Within GGA-PBE, a sheet of Nb2W2S4TeSe3 (remark: doubtful: it includes the strain energy of another functional's geometry) is found to have an E_mix (reference: NbWS2Se2 and NbWS2Te2 sheets of the same type) of -0.223 meV per atom.
Within MACE-MPA-0 (machine-learned potential), a 2D slab of W2Nb2S4Te3Se is found to have an E_mix (reference: NbWS2Se2 and NbWS2Te2 sheets of the same type) of 1.043 meV per atom.